r²SCAN+rVV10 with HSE06 band edges run on monoclinic As2Te3, platinum incorporated on the arsenic sublattice, 4i site, CN = 6 (Te), mean d = 2.87 Å (remark: a further charge may be stable; this method missed its lab check) finished: only stable charge state = 1 e
PBEsol on HSE06 geometries run on 4H-SiC in #186, defect pair of gallium incorporated on the silicon sublattice and sulfur incorporated on the carbon sublattice, 4H polytype, charge 0, spin 1/2, on the hexagonal site of C and the hexagonal site of Si, about C1 symmetry, nucleus: Si with 4 C at 1.87 to 1.89 Å, 3.1 Å from the atom with the most spin (remark: may not be the lowest state of this charge; the cell is far too small for this state; sensitive to the k-mesh) finished: ∫(ρ↑ − ρ↓) dV over the atom's Voronoi cell = 0.016 electrons
r²SCAN run on zinc-blende GaP in F-43m, O on P's site next to O on P's site, charge +2, C2v symmetry, atom: the other of the defect's two O, with 3 Ga as neighbours finished: largest principal self-force constant with all other atoms frozen = 10.3 eV/Å², on-site IFC (intermediate axis, other atoms fixed) = 9.13 eV/Å², smallest eigenvalue of the on-site force-constant matrix with all other atoms held fixed = 4.29 eV/Å²
r²SCAN run on interstitial O near the interface of Hf0.5Zr0.5O2/SiO2 on Si(001), 0.9 Å into the amorphous SiO2 from interface 1, the upper (001) face of Si against SiO2, bonded to 2 Si at charge +1, bonded to 2 Si at charge -2 (remark: one site in one model; its rebonding leaves an atom further out short of a bond; the defect moves or rebonds away from this site; not converged with the cell's size; its depth differs with its charge; the same calculation in HSE06 missed its lab check) finished: effective correlation energy U (negative for negative-U behavior), charge state -1 = -2.08 eV
ωB97M-V/SMD//B3LYP-D4 run on Si-Si bond breaking by HF in the presence of H3O⁺ in water for silicon modeled as a Si(SiH3)2F-SiH3 cluster, associative mechanism, 3 additional explicit waters, preformed etchant complex at 1 mol/L (remark: this method missed its lab check) finished: Δ‡G at 25 °C (greatest increase from the reactants or any preceding local minimum) = 126.4 kJ mol⁻¹, lg(k/s⁻¹) per bond from Eyring theory at 25 °C and c(preassociated etchant) = 1 mol/L = -9.4
r²SCAN run on amorphous indium-zinc oxide (1:2 In:Zn), Zn atom (neighbours O at 1.95, 1.96 and 2.02 Å; H at 1.62 Å; nearest metal Zn at 2.65 Å; 1.62 Å from the defect) at an O vacancy holding one H (charge -1; as H on metal; the missing O was bonded to 3 Zn; nearest metals Zn at 1.7 Å, Zn at 1.7 Å, Zn at 2.8 Å, Zn at 3.1 Å and In at 3.1 Å) (remark: not checked against measurements; a learned potential made the glass; it may ionize in a larger cell; metals trap two of the electrons, and in HSE06 such forms are almost never as stable as charge +1; includes a lasting rearrangement of the glass; without the cell's charged background, about 0.2 eV higher per unit of positive charge; with the core hole its sign may differ) finished: initial-state Zn 1s core-level binding energy shift relative to the Zn average in the defect-free film = 0.56 eV, ΔE_B(Zn 1s, initial state) with respect to the same site in the defect-free cell = 0.64 eV
TASK run on C on Si's site with added H near the interface of pseudomorphic Si0.75Ge0.25 on Si(001), located in Si0.75Ge0.25, interface 1 at a distance of 3.4 Å (remark: one site in one model; one charge is only metastable; the same calculation in HSE06 missed its lab check) finished: +1/0 trap level above the Si0.75Ge0.25 valence band edge = -0.23 eV
r²SCAN run on cubic RuSi in #221, fully relaxed (123)[-1-11] shear deformation (remark: past the first instability in r2SCAN) finished: minimum phonon frequency over q-points commensurate with a small supercell at a shear strain of 17.5% (excluding acoustic modes at Γ, imaginary given as negative) = -2.20 THz
r²SCAN+rVV10 run on TeO2 glass, reaction Te-O + HF → Te-F + H-O of one molecule with one Te-O bond, attack on the Te of an TeO4 unit at one 1.89 Å bond chosen for a low saddle point, leaving O shared by 2 Te with a bridging angle of 107° (remark: this method missed its lab check on reaction energies; a learned potential made the glass) finished: overall reaction energy from the free gas molecule and guest-free glass to the product (negative if downhill) = -0.55 eV
rev-vdW-DF2 run on the reaction CH2OH* → HCHO* + H* on Si-terminated ZrSi2(021) (axes c < a < b) (remark: not checked against measurements) finished: reaction energy at infinite separation of the adsorbed species = -0.42 eV
r²SCAN+rVV10 run on a Si dangling bond (backed by one Ge, one O and one Si) near the interface of HfO2/SiO2 on Si0.75Ge0.25(001) strained to Si, 0.6 Å into the Si0.75Ge0.25 from interface 1, the upper (001) face of Si0.75Ge0.25 against SiO2, total charge 0, reaction: Si-H + H2S → Si-SH + H2 (remark: one path at one site in one model; an end point may not be fully relaxed; the products have a lower arrangement; not checked against measurements) finished: reverse reaction barrier = 2.23 eV
r²SCAN-D4//ωB97X-D3(BJ) run on gas-phase ligand exchange MoO2(acac)2 + SiH(CH3)3 → MoH(O)2(acac) + Si(CH3)3(OC(CH3)(CHC(CH3)(O))), acac: acetylacetonate (remark: not checked against measurements) finished: enthalpy of reaction at 298 K = 81.4 kJ mol⁻¹
r²SCAN run on cubic Y2O3 in #206, defect pair of aluminum incorporated on the yttrium sublattice and a vacancy on the oxygen sublattice, charge state +2, at the Y site coordinated by 6 O at 2.25–2.33 Å (remark: such values missed their lab check, which had only other elements) finished: Y 3d E_B(defective) − E_B(pristine) in the initial-state picture for an atom 3.0 Å from the defect centre = 0.82 eV, Y 3d E_B(defective) − E_B(pristine) in the initial-state picture for an atom 3.4 Å from the defect centre = 0.71 eV, Y 3d E_B(defective) − E_B(pristine) in the initial-state picture for an atom 3.5 Å from the defect centre = 0.72 eV, Y 3d E_B(defective) − E_B(pristine) in the initial-state picture for an atom 3.7 Å from the defect centre = 0.81 eV, Y 3d E_B(defective) − E_B(pristine) in the initial-state picture for an atom 4.0 Å from the defect centre = 0.75 eV, Y 3d E_B(defective) − E_B(pristine) in the initial-state picture for an atom 4.1 Å from the defect centre = 0.74 eV
HSE06 run on ZnO, defect pair of gallium incorporated on the zinc sublattice and nitrogen incorporated on the oxygen sublattice, charge +1, spin 1/2, about Cs symmetry, nucleus: N with 1 Ga at 1.89 Å and 3 Zn at 1.99 to 2.15 Å, part of the defect and with the most spin finished: ¹⁴N Fermi contact hyperfine constant = 20.8 MHz, ¹⁴N anisotropic hyperfine constant b (A∥ = a + 2b) = 32.7 MHz, ¹⁴N quadrupole coupling constant e²qQ/h = 5.35 MHz, electric field gradient asymmetry parameter = 0.28, ∫(ρ↑ − ρ↓) dV over the atom's Voronoi cell = 0.713 electrons, N_s↑ − N_s↓ in the atom's PAW sphere = 0.017 electrons
rev-vdW-DF2 run on the reaction HCOOH* → HCOO* + H* on Ir(211) precovered with 1.6 (EtCp) per nm², 1.82 nm² cell (remark: this method missed its lab check on clean surfaces' barriers) finished: forward barrier E_a,fwd, referenced to the adsorbed reactant = 0.11 eV, reverse activation energy relative to the separately adsorbed products = 1.32 eV
BEEF-vdW on rev-vdW-DF2 geometries run on bare (10-10)-oriented AlN surface, ordered monolayer of the phosphonic acid C12H24F3O3P (R-PO(OH)2 → RPO3H* + H*, R = 12,12,12-trifluorododecyl, H* on a surface anion) (remark: not checked against measurements; a small difference, which magnifies errors; at one density or more, protons moved, so the layer isn't quite the equation's product) finished: ΔE per added molecule (2.59 → 3.24 molecules/nm², ΔE < 0 favorable) = -7.7 eV
ωB97X-D3(BJ) run on reactant complex of the gas-phase ligand exchange Al(CH3)2Cl + Al(N(CH3)2)3 → Al(N(CH3)2)(CH3)2 + Al(N(CH3)2)2Cl, calculated as a singlet finished: length of the Al–Cl bond that is cleaved in the reaction = 2.13 Å, Al–Cl Mayer BO (bond cleaved in the reaction) = 1.13, length of the Al–N bond that is cleaved in the reaction = 1.95 Å, Al–N Mayer BO (bond cleaved in the reaction) = 0.63, d(Al–N) for the bond formed by the reaction = 1.92 Å, Mayer bond order of the Al–N bond formed in the reaction = 0.66
LAK on r²SCAN geometries run on Zn2SnO4 (P4122) doped with Al on 3.12% of the Zn sites (7.7×10²⁰ cm⁻³), ordered neutral dopants, site CN = 6 (O neighbors), undoped-host lattice (r2SCAN), w/o SOC (remark: the same calculation in HSE06 missed its lab check) finished: calculated E_g(charged) − E_g(neutral) for the undoped host with as many extra electrons in jellium = -0.004 eV, increase in the optical gap ΔE_g,opt (undoped host, equal electron density in jellium) = 0.940 eV, conductivity effective mass of the undoped host with an equal electron concentration in jellium = 0.399 m_0, bare free-carrier plasmon energy of the impurity-free host with the same number of added electrons in jellium = 1.63 eV
r²SCAN run on Ni substituting for Co at the Σ5 (310)[001] symmetric tilt grain boundary in fluorite CoSi2, one solute atom per 0.89 nm² (remark: not checked against measurements) finished: min E_seg vs. substitutional solute in bulk CoSi2 (E_seg < 0: segregation favored) = -0.13 eV
r²SCAN run on amorphous HfO2 between TiN(001) electrodes, Hf atom (bonded to 1 H at 1.99 Å, 5 O at 2.07 to 2.31 Å and 1 N at 2.34 Å; bonded to the added H; 2.4 Å into the amorphous HfO2 from the electrode's outer plane) at interstitial H (1.6 Å into the amorphous HfO2 from the electrode's outer plane) in a stack (remark: one small model of the interface; the stack has a lower, rebuilt form; includes a wider rearrangement of the stack; atoms move off their sites) finished: ground-state net Bader charge on the hafnium atom = 2.62 e, electron gain on the core-hole atom in bands within about 1 eV of the Fermi level = 0.58
LAK on r²SCAN geometries run on amorphous gallium-zinc oxide (1:5 Ga:Zn), Zn atom (bonded to 4 O; 3.91 Å from the defect) at interstitial H (charge -1; as H on metal; nearest metals Zn at 1.6 Å, Zn at 1.7 Å, Zn at 2.4 Å, Zn at 2.4 Å and Zn at 3.0 Å) (remark: such values missed their lab check; a learned potential made the glass; usually not the lowest form at this charge) finished: ⁶⁷Zn quadrupole coupling constant (C_Q) = 26.7 MHz
rev-vdW-DF2 run on Si2Cl6(ads) → 2 SiCl3(ads) on TaSi2(10-12) (Si-terminated) with a preadsorbed Ta coverage of 17.7 nm⁻², lateral cell area: 1.53 nm² (remark: this method missed its lab check on clean surfaces' barriers; the layer has a lower arrangement that the search missed; only an estimate, as no saddle converged; a reactant or product has no intact minimum) finished: transition-state energy relative to the gas-phase reactant = -1.68 eV
r²SCAN+rVV10 run on PH3 adsorbed on Cl-terminated Ge(111), with one Cl on each top Ge atom, associative (non-dissociative) adsorption at 0.80 nm⁻² (remark: not checked against measurements) finished: adsorption energy (negative if bound) = -0.14 eV
harmonic transition-state theory on optB88-vdW//rev-vdW-DF2 run on scission of Al(CH3O)(CH3)2* into Al(CH3)2* and CH3O* on Al-terminated ZrAl3 (110) in the D0₂₃ (ZrAl3-type) structure (remark: the same calculation in rev-vdW-DF2 missed its lab check on barriers) finished: base-10 logarithm of the forward reaction rate constant in s⁻¹ at 200 °C = 6.9, base-10 logarithm of the forward reaction rate constant in s⁻¹ at 300 °C = 7.9, base-10 logarithm of the forward reaction rate constant in s⁻¹ at 400 °C = 8.6, log10 of the reverse rate coefficient in s⁻¹ per surface site at 300 °C, for unit coverages of the reacting species = 9.4, log₁₀ of the surface reaction probability per collision from the gas phase at 300 °C = 0.0